Simulation summary

Calculations on BaAgZn$_{2}$ (space group R3m, rhombohedral) with DFT-r2SCAN yield a worst-axis resistivity scaling figure of merit ρ$_{0}$ × λ of 38.8 ×10⁻¹⁶ Ω m².
Calculations on LaRh2PtB (space group P4/mmm) with DFT-r2SCAN yield a worst-axis resistivity scaling figure of merit ρ$_{0}$ × λ of 70.3 ×10⁻¹⁶ Ω m².
Calculations on BaSrInSn (space group Amm2, orthorhombic) with DFT-r2SCAN yield a worst-axis resistivity scaling figure of merit ρ$_{0}$ × λ of 386 ×10⁻¹⁶ Ω m².
Calculations on MgRhPt2 (space group Cmmm) with DFT-r2SCAN yield a worst-axis resistivity scaling figure of merit ρ$_{0}$ × λ of 8.26 ×10⁻¹⁶ Ω m².